First-principles data

Task: estimate the PBE result for Hf substituting for Al in Al2PBi (R-3m) (under -1.2% of biaxial strain in the (0001) plane, 5.56% Hf).
Answer: density of states within about 0.4 eV of the Fermi energy 0.409 states/eV per atom

Task: estimate the r2SCAN result for a neutral scandium-site vacancy (VSc) in B1 C2 Sc2 (I4/mmm) (25-atom cell).
Answer: density of states within about 0.4 eV of the Fermi energy 0.323 states/eV per atom

Task: estimate the r2SCAN result for an iridium dopant on a nickel site (IrNi) in B20 nickel monosilicide (1 in 16) (remark: doubtful: the average over energy may be far from the value at the Fermi level itself, and can even change the other way).
Answer: density of states within about 0.4 eV of the Fermi energy 0.319 states/eV per atom

Task: estimate the PBE result for an iridium dopant on a rhodium site (IrRh) in CsCl-type rhodium aluminide (1 in 16).
Answer: density of states within about 0.4 eV of the Fermi energy 0.303 states/eV per atom

Task: estimate the r2SCAN result for a 2D sheet of TaMoS₄ (tantalum molybdenum sulfide).
Answer: density of states within about 0.4 eV of the Fermi energy 0.424 states/eV per atom

Task: estimate the PW91 result for LiFe6SiGe3 (R3m).
Answer: density of states within about 0.4 eV of the Fermi energy 0.773 states/eV per atom, DOS spin polarization near E_F -54.26 % and largest local spin magnetic moment μ_spin 1.559 μB

Task: estimate the r2SCAN result for a calcium dopant on a barium site (CaBa) in BaPtSi₃ (barium platinum silicide) (I4mm) (1 in 5).
Answer: density of states within about 0.4 eV of the Fermi energy 0.305 states/eV per atom

Q: What does r2SCAN give for a chlorine dopant on a sulfur site (ClS) in Mo3 S1 Te7 W1 (Pm) (1 in 4)?
A: The density of states within about 0.4 eV of the Fermi energy is 0.295 states/eV per atom.

Task: estimate the PBE result for a neutral Al-on-In antisite in Sc3InAl2Sb6 (P4mm) (48-atom cell).
Answer: density of states within about 0.4 eV of the Fermi energy 0.433 states/eV per atom

Task: estimate the PBEsol result for a tin dopant on an aluminum site (SnAl) (next to 9 Al and 3 Co) in cobalt aluminide (CoAl) (P-3m1) (16.7% Sn).
Answer: density of states within about 0.4 eV of the Fermi energy 0.897 states/eV per atom, DOS spin polarization near E_F -52.98 %, net spin magnetization integrated over the cell 8.822 μB and largest local spin magnetic moment μ_spin 1.838 μB

Q: What does PBE give for ordered Hf₀.₂₅Zr₀.₇₅ (Imm2)?
A: The density of states within about 0.4 eV of the Fermi energy is 1.065 states/eV per atom, the direction-averaged ω_p is 3.846 eV, the ⟨ρλ⟩ (orientational average) is 14.62 10⁻¹⁶ Ω m² and the enthalpy of mixing ΔH_mix with respect to pure P63/mmc hafnium and P63/mmc zirconium is 1.466 meV atom⁻¹.

Task: estimate the RPBE result for P substituting for C (site 6 of 6) in MoSi5C6 (Cm) (1 in 18).
Answer: density of states within about 0.4 eV of the Fermi energy 0.150 states/eV per atom

Q: What does LDA give for tetragonal pentamolybdenum trisilicide?
A: The density of states within about 0.4 eV of the Fermi energy is 0.635 states/eV per atom.

Task: estimate the PBEsol result for the Co-Ni-Cu compound CoNiCu₂ (P4mm) (under -3.6% of biaxial strain in the (001) plane).
Answer: density of states within about 0.4 eV of the Fermi energy 0.794 states/eV per atom, DOS spin polarization near E_F -47.03 % and largest local spin magnetic moment μ_spin 1.508 μB

Task: estimate the r2SCAN result for strontium (Sr) (Fm-3m).
Answer: density of states within about 0.4 eV of the Fermi energy 1.192 states/eV per atom

Q: What does PBEsol give for a neutral hafnium-site vacancy (VHf) in ordered Hf₀.₅Zr₀.₅ (P-6m2) (36-atom cell)?
A: The density of states within about 0.4 eV of the Fermi energy is 1.062 states/eV per atom.

Task: estimate the rSCAN result for Cl substituting for Se in ZrSnS2Se2 (P2/m) (under +3% of biaxial strain in the (100) plane (on the ordered crystal's own axes), 12.5% Cl).
Answer: density of states within about 0.4 eV of the Fermi energy 0.133 states/eV per atom

Q: What does LDA give for an indium dopant on a silicon site (InSi) (next to 4 Mo, 5 Si and 1 Ta) in TaWMo₂Si₈ (tantalum tungsten molybdenum silicide) (Pmmm) (6.25% In)?
A: The density of states within about 0.4 eV of the Fermi energy is 0.262 states/eV per atom.

Q: What does PBE give for NbMoTe₄ (niobium molybdenum telluride) (P-6m2)?
A: The density of states within about 0.4 eV of the Fermi energy is 0.465 states/eV per atom.

Q: What does PBEsol give for a neutral interstitial nitrogen atom (Nᵢ) in Al8 B1 C5 (R-3m) (42-atom cell) (remark: doubtful: the average over energy may be far from the value at the Fermi level itself, and can even change the other way)?
A: The density of states within about 0.4 eV of the Fermi energy is 0.065 states/eV per atom.

Task: estimate the PBE result for PbGe (lead germanide) (F-43m).
Answer: density of states within about 0.4 eV of the Fermi energy 0.173 states/eV per atom

Task: estimate the TPSS result for ZrP2 (Pnma).
Answer: density of states within about 0.4 eV of the Fermi energy 0.166 states/eV per atom

Q: What does r2SCAN give for a nitrogen dopant on a carbon site (NC) (next to 3 Si and 1 Sn) in C4 Ge1 Si3 Sn2 (P3m1) (1 in 16)?
A: The density of states within about 0.4 eV of the Fermi energy is 0.106 states/eV per atom.

Q: What does PBEsol give for a nitrogen dopant on a carbon site (NC) (site 2 of 2) in ordered Sn₁.₅Ge₀.₅C (P3m1) (25% N)?
A: The density of states within about 0.4 eV of the Fermi energy is 0.253 states/eV per atom.

Task: estimate the LDA result for Sr₂TiNbO₆ (strontium titanium niobium oxide) (Fm-3m).
Answer: density of states within about 0.4 eV of the Fermi energy 0.209 states/eV per atom

Task: estimate the WC result for a cadmium dopant on an indium site (CdIn) in niobium indium carbide MAX phase (P6₃/mmc) (25% Cd).
Answer: density of states within about 0.4 eV of the Fermi energy 0.426 states/eV per atom

Task: estimate the optB88-vdW result for Ta3NbS7Se (P3m1) (remark: doubtful).
Answer: density of states within about 0.4 eV of the Fermi energy 0.655 states/eV per atom

Q: What does r2SCAN give for a neutral bromine-site vacancy (VBr) in a sheet of cupric bromide (CuBr₂) (36-atom cell) (remark: doubtful: the cells may be in different spin or electronic states, so their differences needn't come from the stated change)?
A: The density of states within about 0.4 eV of the Fermi energy is 0.735 states/eV per atom.

Task: estimate the revPBE result for a sulfur dopant on a nitrogen site (SN) (site 3 of 4) in ordered W₀.₅Mo₀.₅N (P3m1) (under -1.6% of biaxial strain in the (0001) plane, 25% S).
Answer: density of states within about 0.4 eV of the Fermi energy 0.535 states/eV per atom

Task: estimate the PBE result for a neutral interstitial oxygen atom (Oᵢ) in Ir-Rh-Pt compound IrRhPt₆ (P-6m2) (24-atom cell) (remark: doubtful: the cells may differ in a second way, such as a distortion that only some of them made, so their differences needn't come from the stated change).
Answer: density of states within about 0.4 eV of the Fermi energy 1.062 states/eV per atom

Task: estimate the PBEsol result for silver metagermanate (Ag₂GeO₃) (Pmmn) (remark: doubtful).
Answer: density of states within about 0.4 eV of the Fermi energy 0.121 states/eV per atom

Q: What does r2SCAN+rVV10 give for beta-titanium(III) chloride (remark: doubtful)?
A: The density of states within about 0.4 eV of the Fermi energy is 0.382 states/eV per atom and the DOS spin polarization near E_F is 28.51 %.